Calculated properties

crystal & symmetry & functional & volume [Å^3/atom] \\
\hline
C$_2$InO$_6$Rb & R$\bar{3}$ & DFT-PBEsol & 14.0 \\